Calculated properties

chlorinated α-Al2O3(0001), with 5.1 terminal Cl and 5.1 bridging OH per nm², recoil ejection of OH from the surface, 10.66 eV of recoil energy imparted along the outward normal to the entire OH moiety, attached via 3 O–Al bonds with its O lying 2.63 Å beneath the topmost atom, 1.37 nm² simulation cell, 0 K, single run; r²SCAN molecular dynamics; max. OH restoring force 6.51 eV/Å; OH displacement along the outward normal at peak force 1.45 Å; emission angle θ with respect to the surface normal as the OH comes clear 14 degrees; translational kinetic energy of OH parallel to the surface at the moment of escape 0.05 eV; rotational and vibrational kinetic energy of OH on leaving the surface 0.15 eV; slab kinetic energy as OH clears the surface 1.22 eV
bare GaN(10-10), band of the Mo-O stretch of O bonded to Mo (one mode per cell) at the reacting site after the step MoO2Cl2 → MoO2Cl* + Cl*, simulation cell of 1.0 nm²; rev-vdW-DF2 (remark: the product may have lower forms); vibrational frequency in the harmonic approximation 1003 cm-1